Compound & Space group & Case & Functional & Remark & Result & experiment \\
\hline
Br$_{8}$CuMn$_{3}$ & C2/m, monoclinic & - & r2SCAN+U+rVV10, Reuss's bound at 300 K & - & r2SCAN+U Reuss bulk modulus B$_{R}$ at 300 K 15.6 GPa & - \\
pseudobrookite-type dialuminium titanium pentaoxide & - & - & r2SCANh & - & magnetization M 0.00 μB/atom & - \\
AgZn2InS4 & I-4 & temperature: 300 & DFT (r2SCAN) & - & highest principal lattice thermal conductivity (LTC) at 300 K from an r2SCAN phonon BTE calculation 4.27 W m-1 K-1; directionally averaged lattice thermal conductivity κ$_{l}$ at 300 K for a monoisotopic composition (Peierls–Boltzmann equation, r2SCAN) 4.07 W m-1 K-1; four-phonon contribution to the total scattering rate of heat-carrying phonons at 300 K (BTE, r2SCAN) 26.0 %; MFP below which phonons contribute 50% of κ$_{lat}$ at 300 K (r²SCAN, BTE) 94.1 nm; r2SCAN-BTE κ$_{l}$ ∥ a at 300 K 4.27 W m-1 K-1; r2SCAN lattice thermal conductivity κ$_{L}$ in the b direction at 300 K from the phonon Boltzmann equation 4.27 W m-1 K-1 & - \\
GaLiPo$_{2}$ & I$\bar{4}$2d, tetragonal & - & r2SCAN+rVV10 & - & magnetization M 0.00 μB/atom & - \\
In$_{2}$O$_{6}$SnZn & R3, rhombohedral & - & r2SCANh & - & ε(0) 12.8 & - \\
BaIn$_{4}$Se$_{7}$ & Pmn2$_{1}$, orthorhombic & - & r2SCAN+rVV10 & - & r2SCAN-BTE κ$_{l}$ ∥ a at 300 K 0.34 W m-1 K-1; r2SCAN lattice thermal conductivity κ$_{L}$ in the b direction at 300 K from the phonon Boltzmann equation 0.47 W m-1 K-1; c-axis phonon thermal conductivity κ$_{ph}$ at T = 300 K (Boltzmann transport equation, r²SCAN meta-GGA) 0.46 W m-1 K-1; MFP below which phonons contribute 50% of κ$_{lat}$ at 300 K (r²SCAN, BTE) 6.1 nm; directionally averaged lattice thermal conductivity κ$_{l}$ at 300 K for a monoisotopic composition (Peierls–Boltzmann equation, r2SCAN) 0.43 W m-1 K-1; four-phonon contribution to the total scattering rate of heat-carrying phonons at 300 K (BTE, r2SCAN) 21.4 % & - \\
S$_{3}$SbSc & Pnma, orthorhombic & - & DFT (r2SCAN) & - & r2SCAN high-frequency relative permittivity 8.09 & - \\
L21 Cu$_{2}$InMn & - & - & DFT (r2SCAN) & - & shear modulus 37 GPa; Young's modulus E 101 GPa & - \\
CsCl-type calcia & - & (310) facet & DFT (r2SCAN) & perhaps lowered by a distortion & surface energy per unit area 0.60 J m-2 & CaO (Fm-3m): mean surface energy = 1.31 J/m² (heat of solution) \\
BaTe$_{4}$Y$_{2}$ & Pnma, orthorhombic & - & DFT (r2SCAN) & - & enthalpy of formation -1.85 eV/atom & - \\
CaAg6Ge2 & P-3m1 & - & r2SCAN+rVV10 & - & magnetization M 0.00 μB/atom & - \\
CoMg$_{2}$Nb$_{2}$O$_{8}$ & C2/c, monoclinic & - & PBEsol+DMFT at 600 K with no U on the anions, paramagnetic, at long wavelengths & - & long-wavelength refractive index from DMFT 2.251 & - \\